Simulation summary

## a-SiO$_2$ with an OH site density of 4.1 sites/nm², reaction O-H* + Ru(EtCp)2 → O-Ru(EtCp)* + EtCpH (Ru(EtCp)2 = bis(ethylcyclopentadienyl)ruthenium) at a full inhibitor layer of butylphosphonic acid (bound by BuPO3H2 + OH* → PC4H10O3* + H2O; 3.4 per nm²), 1.45 nm² cell, gas at 10 Pa
transition-state theory on ωB97M-V//r2SCAN+rVV10 results
remark: not checked against measurements; from a constrained structure, not a true saddle; one patch of a glass that a learned potential made; the final products' energy is unknown; the slab has a lower form; with estimated vibrations
log10 of the net rate per site in s⁻¹, ignoring competing reactions (150 °C): -86.8
log10 of the net rate per site in s⁻¹, ignoring competing reactions (250 °C): -70.8
log10 of the net rate per site in s⁻¹, ignoring competing reactions (350 °C): -60.0